Calculated properties

Sn_{Sb} in InSb (indium antimonide) (No. 156) (site fraction 1/18) was studied in HSE06 (remark: doubtful), where its substitution energy equals 1.08 eV.
Au_{Sn} in RuSn2 (No. 140) (site fraction 1/16) was studied in HSE06, where its substitution energy equals 1.01 eV.
Within r2SCAN, Sn_{In} in La3Ir8In (No. 160) (site fraction 1/4) is found to have a substitution energy of 0.18 eV.
Sn_{Bi} in a sheet of Bi2In2Sb2Te9 (site fraction 1/4) was studied in SevenNet-l3i5 (machine-learned potential), where its substitution energy equals 0.04 eV.
As_{N} (site 1 of 4) in Y3Sc5N8 (No. 12) (site fraction 1/16) was studied in r²SCAN+D3(BJ)+SOC, where its substitution energy equals 4.01 eV.
Within r2SCAN, Mn_{Sn} in Pd5SnSe (No. 123) (site fraction 1/4) is found to have a substitution energy of 0.00 eV.
Within vdW-DF-C09, In_{Sr} (4-fold site) in SrHfO3 (strontium hafnate) (No. 63) (site fraction 1/8) (remark: doubtful: it includes the strain energy of another functional's geometry) is found to have a substitution energy of 5.55 eV.
Cl_{S} (next to 2 Mo and 1 V) in ZrMo2VS8 (No. 25) (site fraction 1/16) was studied in rVV10, where its substitution energy equals -0.44 eV.
Si_{Ge} in Ca2PtGe3 (No. 191) (site fraction 1/12) was studied in PET-OMat-S (machine-learned potential), where its substitution energy equals -0.11 eV.
Hg substituting for In in Ba2InSbO6 (Fm-3m) (1 in 4) was studied in PET-OMat-S (machine-learned potential), where its substitution energy equals 4.32 eV.
Si_{In} in Mg2AgInTe4 (No. 121) (site fraction 1/4) was studied in r²SCAN+rVV10 (remark: doubtful: it includes the strain energy of another functional's geometry), where its substitution energy equals 2.12 eV.
Within r²SCAN+D3(BJ), Au_{Rh} in TaNbMoRh (No. 216) (site fraction 1/8) is found to have a substitution energy of 1.39 eV.
Nb_{Mg} in hexagonal magnesium diboride (site fraction 1/8) was studied in r2SCAN, where its substitution energy equals -1.57 eV.
Within r²SCAN+SOC, Pb_{Ag} in Ba5Ag2Sn (No. 69) (site fraction 1/8) (remark: doubtful: it includes the strain energy of another functional's geometry) is found to have a substitution energy of -1.38 eV.
Within r2SCAN, Mn_{Si} in HfPtSi (No. 62) (site fraction 1/8) is found to have a substitution energy of 2.08 eV.
Within rMS-RPBEl, Ge_{O} (site 1 of 4) in CaAl4O7 (calcium dialuminate) (No. 15) (site fraction 1/28) (remark: doubtful: it includes the strain energy of another functional's geometry) is found to have a substitution energy of 8.59 eV.
S_{Se} in a sheet of Si2Se (site fraction 1/16) was studied in PBEsol, where its substitution energy equals -0.28 eV.
S_{As} in In2AlAs2Sb (No. 119) (site fraction 1/10) was studied in r2SCAN (remark: doubtful), where its substitution energy equals 0.03 eV.
Within SevenNet-0 (machine-learned potential), Pb_{Ga} (next to 3 As and 1 P) in ordered In0.25Ga0.75P0.25As0.75 (No. 25) (site fraction 1/12) is found to have a substitution energy of 1.23 eV.
Se_{In} in Bi2Te3-type indium(III) telluride (No. 166) (site fraction 1/14) was studied in optB88-vdW (remark: doubtful: it includes the strain energy of another functional's geometry), where its substitution energy equals 1.12 eV.
Within HSE06, Al_{In} in ZrNi4In (No. 216) (site fraction 1/4) is found to have a substitution energy of -0.51 eV.
Al substituting for Pt (site 1 of 5) in NbMnPt14 (P4/mmm) (1 in 28) was studied in PET-OMat-S (machine-learned potential), where its substitution energy equals -2.76 eV.
Sr_{In} (3-fold site) in In3Se4 (No. 166) (site fraction 1/12) was studied in r²SCAN+D3(BJ) (remark: doubtful), where its substitution energy equals -2.47 eV.
Within r2SCAN, Ru_{Co} in TaCoGe (No. 216) (site fraction 1/8) is found to have a substitution energy of 1.21 eV.
Ti_{Ta} in TaRhSi (No. 62) (site fraction 1/8) was studied in MACE-MPA-0 (machine-learned potential), where its substitution energy equals -0.50 eV.
Within PET-OMat-S (machine-learned potential), Sn_{Ga} (site 1 of 5) in Ga5Al2As5Sb2 (No. 1) (site fraction 1/10) is found to have a substitution energy of 0.77 eV.
As_{Se} (site 1 of 3) in ordered Cd0.75Hg0.25Se (No. 31) (site fraction 1/16) was studied in SevenNet-l3i5+D3(BJ) (machine-learned potential), where its substitution energy equals 1.37 eV.
Within r²SCAN+SOC, Ru_{Rh} in Sc3Rh2In3 (No. 189) (site fraction 1/6) is found to have a substitution energy of 1.10 eV.
P_{N} in SrLaRh2N2 (No. 115) (site fraction 1/8) was studied in PBEsol, where its substitution energy equals 1.31 eV.
Ga substituting for Si (site 2 of 3) in VSiC2 (P3m1) (1 in 12) was studied in HSE06 (remark: doubtful: it includes the strain energy of another functional's geometry), where its substitution energy equals 1.31 eV.
Within HSE06+D3(BJ), Te_{Cl} in rhombohedral yttrium oxychloride (site fraction 1/8) (remark: doubtful: it includes the strain energy of another functional's geometry) is found to have a substitution energy of 4.10 eV.
Within r2SCAN, As_{S} (4-fold site) in CaBiS2Br (No. 12) (site fraction 1/12) is found to have a substitution energy of 2.36 eV.